compound & space group & case & functional & remark & vacancy-induced change in total magnetic moment [μ_B] \\
\hline
LiIn5Se4S4 & F-43m & neutral In vacancy & r2SCAN+rVV10 & unsure & 0.00 \\
CsHf$_2$N$_3$ & P$\bar{3}$m1 & neutral N monovacancy ($\mathrm{V_{N}}$) & r²SCAN & - & 0.00 \\
Y$_6$AgBi$_2$ & P$\bar{6}$2m & neutral Bi monovacancy ($\mathrm{V_{Bi}}$) & r²SCAN & - & -1.87 \\
half-Heusler ScPtSb & - & neutral Pt monovacancy ($\mathrm{V_{Pt}}$) & r²SCAN & - & 0.00 \\
Er8WMo7O24 & P21/c & neutral Mo vacancy & r2SCAN+U & 4f moments left out & 2 \\
Nd$_{28}$C$_2$O$_{41}$ & P$\bar{1}$ & neutral Nd monovacancy ($\mathrm{V_{Nd}}$) & r²SCAN & 4f moments left out & 1 \\
RhTc2O6 & P42/mnm & neutral O vacancy & r²SCAN & - & 0.10 \\
Ba$_8$Co$_5$Ge$_7$O$_{28}$ & P1 & neutral O monovacancy ($\mathrm{V_{O}}$) & r2SCAN+U & - & 0.00 \\
Ta$_3$Ru$_8$Al$_5$ & I4/mmm & neutral Ta monovacancy ($\mathrm{V_{Ta}}$) & r²SCAN & - & 0.00 \\
PtAuSe4 & P2/m & neutral Se vacancy & r2SCAN+D4 & - & 0.00 \\
Ba$_6$V$_{12}$O$_{35}$(O$_2$) & P1 & neutral vanadium monovacancy ($\mathrm{v_{V}}$) & r²SCAN & - & 1 \\
Sc3SbS6 & P-3 & neutral S vacancy & r2SCAN+rVV10 & - & 0.00 \\